First-principles data

PbCaNa2Cl6 (space group R3), Br incorporated on the Cl sublattice (Br_Cl) (site 2 of 2), 1 in 18; r²SCAN; energy of substitution 0.40 eV
Mo5Si3 (space group C2/c), Fe substituting for Si (next to 8 Mo and 2 Si), 1 in 12; MACE-MPA-0 (machine-learned potential); energy of substitution 0.81 eV
Bi4BaO6Cl2 (space group I4/mmm), S incorporated on the Cl sublattice (S_Cl), 1 in 4; r²SCAN (remark: doubtful: it includes the strain energy of another functional's geometry); energy of substitution 1.77 eV
Cu2ZnSnSe4 (space group I-42m), Pt substituting for Sn, 1 in 4; MACE-MPA-0 (machine-learned potential); energy of substitution 1.41 eV
CuAu-I-type MnPt, Mg incorporated on the Mn sublattice (Mg_Mn), 1 in 16; SevenNet-l3i5 (machine-learned potential); energy of substitution -0.35 eV
AgIBr2 (space group C2/m), Cd incorporated on the Ag sublattice (Cd_Ag), 1 in 8; r2SCAN+SOC (remark: doubtful: it includes the strain energy of another functional's geometry); energy of substitution -0.74 eV
ZnPd2Mg6 (space group P-3m1), Ag incorporated on the Mg sublattice (Ag_Mg) (next to 3 Mg, 3 Pd and 1 Zn), 1 in 24; r2SCAN+SOC (remark: doubtful: it includes the strain energy of another functional's geometry); energy of substitution -0.03 eV
ZnSr2O3 (space group Immm), N incorporated on the O sublattice (N_O) (next to 1 Zn), 1 in 15; r2SCAN+D4; energy of substitution 5.02 eV
Al2Zr3HfC2 (space group P3m1), F incorporated on the C sublattice (F_C) (next to 6 Zr), 1 in 8; BEEF-vdW (remark: doubtful: it includes the strain energy of another functional's geometry); energy of substitution -1.36 eV
GeSb2Te4 (space group R3m), Li incorporated on the Ge sublattice (Li_Ge), 1 in 4; rVV10; energy of substitution -0.81 eV
Al7Zn2 (space group P-31m), Cd incorporated on the Zn sublattice (Cd_Zn), 1 in 6; MACE-MPA-0 (machine-learned potential); energy of substitution 0.42 eV
ZrIr2Zn (space group Fm-3m), Ru substituting for Ir, 1 in 16; r²SCAN; energy of substitution 0.36 eV
β-ZnC2O4, Cd incorporated on the Zn sublattice (Cd_Zn), 1 in 4; r2SCAN+D3(BJ); energy of substitution 0.56 eV
Lu3Al5O12 (space group Ia-3d), Hf substituting for Lu, 1 in 12; SevenNet-l3i5 (machine-learned potential); energy of substitution 1.16 eV
La2Pt2Ge3 (space group P21/m), K substituting for La (9-fold site), 1 in 8; PET-OMAD-S (machine-learned potential); energy of substitution 2.22 eV
stannite-type ZnCu2SiTe4, Pb incorporated on the Cu sublattice (Pb_Cu), 1 in 8; SevenNet-l3i5 (machine-learned potential); energy of substitution 0.67 eV
Nb3Ta2HfC6 (space group P3m1), N incorporated on the C sublattice (N_C) (site 5 of 6), 1 in 24; GGA-PBEsol (remark: doubtful); energy of substitution -1.18 eV
CaRb2Br4 (space group C2/m), S incorporated on the Br sublattice (S_Br) (next to 2 Ca), 1 in 20; BEEF-vdW (remark: doubtful: it includes the strain energy of another functional's geometry); energy of substitution 2.54 eV
Al2GaAsSb2 (space group I-4m2), Sn incorporated on the Ga sublattice (Sn_Ga), 1 in 5; GGA-PBEsol; energy of substitution 1.06 eV
ZnAgSrSi2 (space group I-4m2), In incorporated on the Zn sublattice (In_Zn), 1 in 5; BLYP (remark: doubtful: it includes the strain energy of another functional's geometry); energy of substitution 0.53 eV
Nb5Ba2O9 (space group P4/mmm), Ru incorporated on the Nb sublattice (Ru_Nb) (5-fold site), 1 in 10; HSE; energy of substitution 2.75 eV
Ra2YOsO6 (space group Fm-3m), Se substituting for O, 1 in 18; r²SCAN (remark: not the ground state); energy of substitution 4.76 eV
AsOF (space group P2_1/c), Mg incorporated on the As sublattice (Mg_As), 1 in 8; rVV10; energy of substitution -1.75 eV
Zr3Ta2AlC2 (space group P3m1), Cd substituting for Al, 1 in 4; r2SCAN+SOC (remark: doubtful: it includes the strain energy of another functional's geometry); energy of substitution 0.95 eV
Zn4CdO5 (space group I-4m2), Bi incorporated on the Cd sublattice (Bi_Cd), 1 in 5; MACE-MPA-0 (machine-learned potential); energy of substitution 0.86 eV
Al3In2As3Sb2 (space group Imm2), Sn incorporated on the Sb sublattice (Sn_Sb) (next to 4 Al), 1 in 10; PET-OMat-S (machine-learned potential); energy of substitution 1.08 eV
ZnSnMg2O4 (space group Pm), Bi incorporated on the Sn sublattice (Bi_Sn), 1 in 4; DFT-LDA (remark: doubtful: it includes the strain energy of another functional's geometry); energy of substitution 1.55 eV
post-perovskite MgSiO3, Pd incorporated on the Mg sublattice (Pd_Mg), 1 in 12; HSE; energy of substitution 6.65 eV
NiAs-type AlAs, Cl incorporated on the As sublattice (Cl_As), 1 in 18; r²SCAN; energy of substitution -1.07 eV
BiGaZr6 (space group Pm-3), Hg incorporated on the Ga sublattice (Hg_Ga), 1 in 4; GGA-PBEsol; energy of substitution 0.17 eV
Pb2IrLiO6 (space group R3), Bi incorporated on the Pb sublattice (Bi_Pb) (site 2 of 2), 1 in 8; PET-OMAD-S (machine-learned potential); energy of substitution -0.56 eV
TaSn4S7Se3 (space group P3m1), Ga substituting for Sn (site 3 of 4), 1 in 12; PET-MAD-S 1.6 (machine-learned potential) (remark: doubtful: it includes the strain energy of another functional's geometry); energy of substitution 0.38 eV